formula, system, functional, remark, dissociation energy at 0 K [eV]
reaction BH2F⁺(g) → BH2(g) + F⁺(g), -, ωB97M-V//ωB97X-D3(BJ), not checked against measurements, 12.91
gas-phase dissociation Mg(thd)2⁺ → Mg(thd) + thd⁺ (rearranged), "thd: 2,2,6,6-tetramethyl-3,5-heptanedionato", ωB97M-V//ωB97X-D3(BJ), not checked against measurements, 3.95
gas-phase dissociation OEt⁺ (rearranged) → MeCHO⁺ + H, parent molecule: ethoxyl radical, ωB97M-V//ωB97X-D3(BJ), not checked against measurements, 4.51
the gas-phase dissociation HfHCl2⁺ → HfHCl⁺ + Cl, -, ωB97M-V//ωB97X-D3(BJ), not checked against measurements, 5.00
CF2SO2OH⁺ + F dissociation pathway of isolated CF3SO3H⁺, parent molecule: trifluoromethanesulfonic acid, ωB97M-V//ωB97X-D3(BJ), not checked against measurements, 2.71
Bi(SiH3)⁻(g) → Bi⁻(g) + SiH3(g), -, ωB97M-V//ωB97X-D3(BJ), not checked against measurements, 2.55
the gas-phase dissociation YCl3(CO)⁺ → YCl3⁺ + CO, -, ωB97M-V//ωB97X-D3(BJ), not checked against measurements, 0.80
gas-phase dissociation SnH2(OMe)2⁺ → SnH(OMe)2⁺ + H, -, ωB97M-V//ωB97X-D3(BJ), not checked against measurements, 1.31